{"formula": "FrSc(SeO₄)₂", "sg": "No. 147", "case": "magnesium-on-scandium substitution (MgSc)", "xc": "r2SCAN with HSE06 band edges", "remark": "further charges may be stable", "PL FWHM (300 K, electron capture, initial charge 0) [eV]": 0.76}
{"formula": "CaMgSi₂O₆ (calcium magnesium disilicate)", "sg": "No. 15", "case": "nitrogen-on-oxygen substitution (NO), 8f (0.15, 0.49, 0.43)", "xc": "r2SCAN with HSE06 band edges", "PL FWHM (300 K, electron capture, initial charge 0) [eV]": 0.84}
{"formula": "Ba₂Ge₂Te₅", "sg": "No. 33", "case": "iodine-on-tellurium substitution (ITe), site at 0.08 0.7 0.55, multiplicity 4, Wyckoff letter a", "xc": "r2SCAN+rVV10 with HSE06 band edges", "photoluminescence linewidth at room temperature for recombination of a valence-band hole with the defect in charge state 0 [eV]": 0.28}
{"formula": "GeP₂ (germanium diphosphide)", "sg": "No. 55", "case": "oxygen-on-phosphorus substitution (OP), Wyckoff site 4h, x = 0.05, y = 0.9, z = 0.5", "xc": "r2SCAN+rVV10 with HSE06 band edges", "remark": "further charges may be stable", "photoluminescence linewidth at room temperature for recombination of a valence-band hole with the defect in charge state -1 [eV]": 0.27}